Simulation summary

1. Cs2ClBr [Fm-3m]: GGA-PBEsol bulk modulus 17 GPa
2. MgSnN2 [P3m1], on the lattice of MgGeN2: PET-OMat-S (machine-learned potential) bulk modulus 217 GPa
3. GaSc4N5 [Immm], constrained to the Sc4InN5 lattice: r²SCAN bulk modulus 169 GPa
4. SnGeSi4 [C2221]: PET-MAD-S 1.6 (machine-learned potential) bulk modulus 75 GPa
5. Cd5S4Te [R-3m]: PET-MAD-S 1.6 (machine-learned potential) bulk modulus 74 GPa
6. GeSn3 [P-4m2]: PET-MAD-S 1.6 (machine-learned potential) bulk modulus 44 GPa
7. Al3Sc2YN6 [Cm]: MACE-MPA-0 (machine-learned potential) bulk modulus 156 GPa
8. MoWTe4 [P-6m2]: PBE+D3(BJ) bulk modulus 48 GPa